First-principles data

Formula	Symmetry	Functional	Remark	Mixing enthalpy with respect to Imm2 InAl2As3 and Imm2 GaAl2As3 [meV/atom]
InGa3Al8As12	Cm	DFT-HSE06	doubtful: it includes the strain energy of another functional's geometry	2.218